Calculated properties

Compound & Space group & Case & Method & Calculated gap at face [eV] \\
\hline
Bi$_2$Ba$_2$O$_5$ & #14 & (100) surface, outermost layer half a layer of O, subsurface Bi & r2SCAN & 2.33 \\